Computed values

When C$_{10}$F$_4$N$_4$S$_4$ (space group P2$_1$/c, #14) is calculated with rVV10 (remark: doubtful), the hole mass (harmonic mean over directions) is 1.845 m_e.
We ran TM on GaSbSe (space group Cm, #8) and found that its hole mass (harmonic mean over directions) is 0.726 m_e.